## CoLa<sub>2</sub>NiS<sub>6</sub> (space group R-3)
RPBE results
density of states within about 0.2 eV of the Fermi level: 0.525 states/eV per atom
spin polarisation near the Fermi level: -10.11 %
largest spin moment on one atom: 0.496 μB